First-principles data

## a-Mo5Si3, melt-quenched, atoms at rest
r2SCAN + Kubo-Greenwood on PBEsol geometries results
remark: this method missed its lab check on glasses; a learned potential made the glass
residual resistivity: 170 μΩ cm

## complexation reaction [InCl5(H2O)]²⁻ + Cl⁻ = [InCl6]³⁻ + H2O in water
ωB97M-V/C-PCM//B3LYP-D4 with no outer waters results
remark: the same calculation in ωB97M-V/SMD missed its lab check
log10 of the binding constant at 25 °C: -0.2